First-principles data

1. trigonal Mg2Ti3 (P-3m1): DFT (r2SCAN) net magnetic moment μ 0.0 μ_B/atom
2. monoclinic Zn3MoO6 (C2): DFT (r2SCAN) net magnetic moment μ 0.0 μ_B/atom
3. orthorhombic BaAl2Si2 (Cmcm): DFT (r2SCAN) net magnetic moment μ 0.0 μ_B/atom
4. ScCr2Co (Pmma): DFT (r2SCAN) net magnetic moment μ 0.1 μ_B/atom
5. orthorhombic Sn2GeO6 (Pnma): r2SCAN+rVV10 net magnetic moment μ 0.0 μ_B/atom
6. orthorhombic MoGa2B (Cmmm): DFT (r2SCAN) net magnetic moment μ 0.0 μ_B/atom
7. triclinic Zr2TiO6 (P-1): DFT (r2SCAN) net magnetic moment μ 0.0 μ_B/atom
8. monoclinic Li2CrNbV2O8 (C2/c): DFT (r2SCAN) (remark: the magnetic order is undecided) net magnetic moment μ 0.0 μ_B/atom